First-principles data

CHGNet 0.3.0 (machine-learned potential) predicts that NbAs (I41md) (+2.4% biaxial strain in the (001) plane) has a lowest optical phonon at the zone centre (negative if imaginary) of 83.34 cm⁻¹.
PET-OMat-S+D3(BJ) (machine-learned potential) gives ordered CdS₀.₇₅Se₀.₂₅ (R3m, No. 160) (+1% biaxial strain in the (0001) plane) a volume of 26.3 Å³/atom.
PBE gives ordered Sc₀.₅Ga₀.₅N (P3m1, No. 156) (+1% biaxial strain in the (11-20) plane) an energy relative to the unstrained cell of 1.858 meV/atom and a mean in-plane stress, positive in tension of 2.370 GPa.
PBE+D3(BJ) predicts that ordered ZrSnS₀.₅Se₃.₅ (Cm, No. 8) (-1.5% biaxial strain in the (100) plane) has a lattice constant a of 24.88 Å, a lattice constant b of 3.690 Å, a lattice constant c of 6.581 Å, a density of 5.685 g/cm³, a mean distance to the nearest neighbour of 2.654 Å and a shortest distance from S to its first shell of neighbours of 2.499 Å.
revPBE gives ordered GeS₀.₂₅Se₀.₂₅Te₀.₅ (C2/m, No. 12) (at 1 GPa) (remark: doubtful: so small a gap may close between the k-points) a computed band gap of 0.02 eV.
PBEsol gives TiTaNbN₃ (P3m1, No. 156) (at 5 GPa) a volume of 9.9 Å³/atom.
HSE06@PBE gives Zr3GeO8 (I-42m) (+1.6% biaxial strain in the (001) plane) a computed band gap of 5.91 eV.
r2SCAN+rVV10 predicts that NbSi₆C₇ (R3m, No. 160) (on the lattice of GeSi6C7) has a density of states within about 0.4 eV of the Fermi level of 0.152 states/eV per atom.
PBE gives NbNBr (P-3m1) a computed band gap of 0.00 eV.
LDA gives an atomically thin sheet of ordered In₀.₅Ga₀.₅S (remark: doubtful) an electron affinity of 4.64 eV.
r2SCAN+rVV10 predicts that Ir2Hg2O7 (Fd-3m) has a computed band gap of 0.00 eV.
PBE gives Pb₃HfTi₂O₉ (P4/mmm, No. 123) a volume of 13.2 Å³/atom.